DFT results

lithium lead manganese fluoride (Li₂PbMnF₆) (R3, #146)
functional: r2SCAN+U
mean Bader atomic volume of lithium: 2.9 Å³
mean Bader atomic volume of lead: 19.7 Å³
mean Bader atomic volume of manganese: 10.8 Å³
mean Bader atomic volume of fluorine: 13.6 Å³

Ca₃SiO₄Br₂ (P1̄, #2)
functional: r2SCAN meta-GGA
mean Bader atomic volume of calcium: 13.0 Å³
mean Bader atomic volume of silicon: 2.8 Å³
mean Bader atomic volume of oxygen: 16.2 Å³
mean Bader atomic volume of bromine: 36.2 Å³